{"compound": "RbNaSrBr₄", "space_group": "Imma", "method": "r²SCAN", "E_f [eV/atom]": -2.07}
{"compound": "Lu₂ZnZrO₆", "space_group": "Cmc2₁", "method": "HSE", "E_f [eV/atom]": -3.20}
{"compound": "Ca2NiPt", "space_group": "Fm-3m", "method": "r²SCAN", "E_f [eV/atom]": -0.42}
{"compound": "Mn₂ScO₄F", "space_group": "R-3m", "method": "r2SCAN+U", "E_f [eV/atom]": -2.68}
{"compound": "CsCu(OH)3", "space_group": "Cmcm", "method": "r²SCAN", "E_f [eV/atom]": -1.10}
{"compound": "LaAg₂F₉", "space_group": "P4/nbm", "method": "r²SCAN", "E_f [eV/atom]": -2.19}
{"compound": "half-Heusler ZrIrAs", "method": "GGA-PBE", "E_f [eV/atom]": -0.92}
{"compound": "Tl₂HgTiSe₄", "space_group": "P2/m", "method": "r2SCAN+rVV10", "E_f [eV/atom]": -0.66}